## Mn2HgCuO6 [P1]
r2SCAN+U results
D_calc: 7.28 g/cm3
energy relative to the most stable decomposition products: 59 meV per atom

## olivine-type ZnLi2Cl4
DFT-r2SCAN results
D_calc: 2.57 g/cm3
energy relative to the most stable decomposition products: -3 meV per atom
cohesive energy: 3.17 eV/atom

## SnAuK [I4/mmm]
DFT-r2SCAN results
D_calc: 6.51 g/cm3
energy relative to the most stable decomposition products: 31 meV per atom
cohesive energy: 2.86 eV/atom
density of states at the Fermi energy: 0.19 per eV per atom

## BiZnVO5 [P21/c]
DFT-r2SCAN results
D_calc: 6.03 g/cm3
energy relative to the most stable decomposition products: 11 meV per atom
cohesive energy: 4.81 eV/atom

## Tb2SrO4 [Pnma]
DFT-r2SCAN results
D_calc: 7.53 g/cm3
energy relative to the most stable decomposition products: -5 meV per atom

## MnTaP [Pnma]
DFT-r2SCAN results
D_calc: 11.16 g/cm3
energy relative to the most stable decomposition products: -57 meV per atom
cohesive energy: 5.64 eV/atom
density of states at the Fermi energy: 0.49 per eV per atom

## Cs2PSe5 [P-1]
r2SCAN+rVV10 results
D_calc: 4.15 g/cm3
energy relative to the most stable decomposition products: 1 meV per atom
cohesive energy: 3.11 eV/atom

## Cr2Nb2C3 [C2/m]
DFT-PBEsol results
D_calc: 7.21 g/cm3
energy relative to the most stable decomposition products: 12 meV per atom
density of states at the Fermi energy: 0.53 per eV per atom

## Tb2MgNi2 [P4/mbm]
vdW-DF-cx results
D_calc: 7.82 g/cm3
energy relative to the most stable decomposition products: -1 meV per atom
density of states at the Fermi energy: 0.75 per eV per atom

## Ga4Ni4Y3 [Immm]
DFT-r2SCAN results
D_calc: 6.93 g/cm3
energy relative to the most stable decomposition products: 76 meV per atom
cohesive energy: 4.41 eV/atom
density of states at the Fermi energy: 0.74 per eV per atom

## Y2Hf2N3 [C2/m]
DFT-r2SCAN results
D_calc: 9.03 g/cm3
energy relative to the most stable decomposition products: 45 meV per atom
cohesive energy: 6.72 eV/atom
density of states at the Fermi energy: 0.29 per eV per atom

## Hf5Si3N [P63/mcm]
DFT-r2SCAN results
D_calc: 11.32 g/cm3
energy relative to the most stable decomposition products: -16 meV per atom
cohesive energy: 6.77 eV/atom
density of states at the Fermi energy: 0.30 per eV per atom

## Mg4Bi2O9 [P-3c1]
DFT-r2SCAN results
D_calc: 6.35 g/cm3
energy relative to the most stable decomposition products: -8 meV per atom
cohesive energy: 4.50 eV/atom

## Sc3LiO4 [Pm-3m]
DFT-r2SCAN results
D_calc: 4.12 g/cm3
energy relative to the most stable decomposition products: 17 meV per atom
cohesive energy: 6.34 eV/atom
density of states at the Fermi energy: 0.20 per eV per atom

## Cu11Ta6O26 [P-1]
r2SCAN+U results
D_calc: 7.14 g/cm3
energy relative to the most stable decomposition products: 117 meV per atom

## Bi2ZnTi4 [I4/mcm]
r2SCAN+rVV10 results
D_calc: 8.04 g/cm3
energy relative to the most stable decomposition products: -7 meV per atom
cohesive energy: 4.06 eV/atom
density of states at the Fermi energy: 0.63 per eV per atom

## CrB-type NiHf
DFT-r2SCAN results
D_calc: 12.32 g/cm3
energy relative to the most stable decomposition products: -75 meV per atom
cohesive energy: 6.01 eV/atom
density of states at the Fermi energy: 0.56 per eV per atom

## Ni2Gd7Te2 [Imm2]
DFT-r2SCAN results
D_calc: 8.12 g/cm3
energy relative to the most stable decomposition products: 8 meV per atom
cohesive energy: 4.52 eV/atom
density of states at the Fermi energy: 0.76 per eV per atom

## Ni4Ca3As4 [Immm]
DFT-r2SCAN results
D_calc: 5.95 g/cm3
energy relative to the most stable decomposition products: 63 meV per atom
cohesive energy: 4.07 eV/atom
density of states at the Fermi energy: 0.54 per eV per atom

## ZnCa3O4 [P63mc]
DFT-r2SCAN results
D_calc: 3.42 g/cm3
energy relative to the most stable decomposition products: 128 meV per atom
cohesive energy: 5.08 eV/atom

## MnH6C2P2O6 [P-1]
DFT-r2SCAN results
D_calc: 2.48 g/cm3
energy relative to the most stable decomposition products: 37 meV per atom
cohesive energy: 4.61 eV/atom

## ReW2Ti [Immm]
DFT-r2SCAN results
D_calc: 16.12 g/cm3
energy relative to the most stable decomposition products: 28 meV per atom
cohesive energy: 7.28 eV/atom
density of states at the Fermi energy: 0.45 per eV per atom

## AlIn2N3 [Cmc21]
r2SCAN+rVV10 results
D_calc: 6.12 g/cm3
energy relative to the most stable decomposition products: 8 meV per atom
cohesive energy: 4.56 eV/atom

## CdBaF4 [I41/amd]
r2SCAN+rVV10 results
D_calc: 5.66 g/cm3
energy relative to the most stable decomposition products: 70 meV per atom
cohesive energy: 4.49 eV/atom

## Si2TeS2 [Cc]
r2SCAN+rVV10 results
D_calc: 2.73 g/cm3
energy relative to the most stable decomposition products: 317 meV per atom
cohesive energy: 3.83 eV/atom

## In4AsP3 [Amm2]
DFT-r2SCAN results
D_calc: 4.93 g/cm3
energy relative to the most stable decomposition products: 5 meV per atom
cohesive energy: 3.20 eV/atom

## delafossite LaCuO2 [R-3m]
DFT-r2SCAN results
D_calc: 5.38 g/cm3
energy relative to the most stable decomposition products: 19 meV per atom
cohesive energy: 5.87 eV/atom

## KSbSe2 [P-1]
r2SCAN+rVV10 results
D_calc: 4.38 g/cm3
energy relative to the most stable decomposition products: -19 meV per atom
cohesive energy: 3.09 eV/atom

## Sc2Si [Pnma]
DFT-PBEsol results
D_calc: 3.45 g/cm3
energy relative to the most stable decomposition products: 54 meV per atom
density of states at the Fermi energy: 0.57 per eV per atom

## Sn4As3 [R-3m]
r2SCAN+rVV10 results
D_calc: 6.64 g/cm3
energy relative to the most stable decomposition products: -9 meV per atom
cohesive energy: 3.36 eV/atom
density of states at the Fermi energy: 0.26 per eV per atom

## Co2La2Br [P-6m2]
DFT-r2SCAN results
D_calc: 6.35 g/cm3
energy relative to the most stable decomposition products: -32 meV per atom
cohesive energy: 4.46 eV/atom
density of states at the Fermi energy: 0.58 per eV per atom

## Sc2BiO2 [I4/mmm]
DFT-r2SCAN results
D_calc: 6.42 g/cm3
energy relative to the most stable decomposition products: 22 meV per atom
cohesive energy: 5.98 eV/atom
density of states at the Fermi energy: 0.11 per eV per atom